## Tl4C2Se5S (space group P1)
DFT (PBEsol) results
remark: doubtful
average electron effective mass: 0.60 mₑ

## Cs3RbLi2Sb2 (space group Pm)
r2SCAN meta-GGA results
average electron effective mass: 0.22 mₑ

## Ba2SrZr2PbO9 (space group P-3m1)
mBEEF results
average electron effective mass: 0.61 mₑ

## Al7P4SbAs2 (space group P1)
DFT (PBEsol) results
remark: doubtful
average electron effective mass: 0.31 mₑ